We ran DFT-PBEsol on a Pb_In center (next to 3 Cu, 6 In and 2 Ni) in trigonal NiCuIn₃ (P3m1, no. 156) (substituted fraction x = 1/18) and found that its substitution energy is 0.78 eV.

When a Sb_Zn center (site 2 of 2) in tetragonal ordered Cd₀.₂₅Hg₀.₃₇₅Zn₀.₃₇₅Te (P4̄, no. 81) (substituted fraction x = 1/6) is calculated with DFT-r2SCAN (remark: doubtful), the substitution energy is 2.45 eV.